Simulation summary

CrRh$_3$ intermetallic in Pm-3m, (221) face; r²SCAN; surface formation energy 2.41 J/m²
Sc$_3$RuSi$_3$ (scandium ruthenium silicide) in C2/m, (20-1) face; r²SCAN; surface formation energy 1.25 J/m²
(110)-oriented tetragonal molybdenum monoboride surface; r²SCAN; surface formation energy 2.80 J/m²
BiRuO5 in P1, (001) surface; r2SCAN+rVV10; surface formation energy 0.14 J/m²